Simulation summary

Crystal & Case & Theory & Remark & Fragmentation energy into adsorbed clusters of 3 and 3 atoms [eV] \\
\hline
6-atom Zn cluster on θ-TaN(0001) terminated by one monolayer of NH in the next N positions & best structure from the search, no reaction with the substrate & RPBE & the same calculation in r2SCAN+rVV10 missed its lab check; includes a change of depth between the clusters; an idealized termination & 0.19 \\